First-principles data

an O vacancy in amorphous In-W oxide (In:W = 5:1) was studied in DD-PBE0 (remark: a learned potential made the glass; not checked against measurements), where its standard deviation across sites of the minimum activation energy for a single vacancy jump, in the +2 charge state equals 0.40 eV.